According to r2SCAN on r2SCAN+rVV10 geometries, a surface W atom (bonded to 10 W, and to F of the adsorbate; level with the adsorbate-free surface's top heavy atom; one of 8 alike) beside the adsorbed product of the step WF4* → WF3* + F* (earlier: WF6 dissociates at its bond to F, then the fragment gives F to the face) on clean (110) surface of tungsten (coverage 0.88 per nm²) (remark: the product may have lower forms) has a Bader charge on W in the ground state of 0.24 e, a final-state partial charge on W from Bader analysis, including the charge of the core hole of -0.30 e and an initial-state W 4f7/2 CLS range over like atoms (max − min) of 0.17 eV.